rev-vdW-DF2 run on low-cristobalite SiO₂(101) (single-silanol coverage: 4.9 nm⁻²), band of the O-H stretch of OH bonded to Si (one mode per cell) at the reacting site before the step O-SiMe3* + ZrCp(NMe2)3 → O-Zr(C5H5)(NMe2)2* + SiMe3(NMe2) (earlier: SiMe3(NMe2) binds at O-H and loses NMe2 as HNMe2), simulation cell of 1.6 nm² (remark: such values missed their lab check in r2SCAN+rVV10) finished: harmonic frequency ω = 3653 cm-1
PBEsol run on Si(100)-(2×1), with one H on each dimer atom, band of the bend of CH bonded to two C (the 6th highest in wavenumber of 9 such; one mode per cell) at the reacting site after the step Si-H* + SiPh(OMe)3 → Si-SiPh(OMe)2* + MeOH, 1.2 nm² cell (remark: the product may have lower forms) finished: harmonic frequency ω = 904 cm-1
r2SCAN+rVV10 run on β-Si3N4(0001) with 6.0 NH2 and 6.0 NH per nm², loss peak (mostly the N-H stretch of weakly hydrogen-bonded NH bonded to two Si) in the infrared difference spectrum (after less before, reacting groups only, field normal to the surface, 20 cm-1 line width) of the step N-H* + HfCl4 → N-HfCl3* + HCl, 1.5 nm² cell (remark: such values missed their lab check in r2SCAN+rVV10; the product may have lower forms) finished: harmonic frequency ω = 3395 cm-1